[r2SCAN with semicore states] low-density a-InGaZnO4 (ρ = 5.24 g/cm³), O atom (bonded to 1 In, 1 Ga and 1 Zn at 1.86 to 2.17 Å), pristine, quenched model 4 (remark: such values missed their lab check; a learned potential made the glass): quadrupole coupling C_Q of ¹⁷O = 6.11 MHz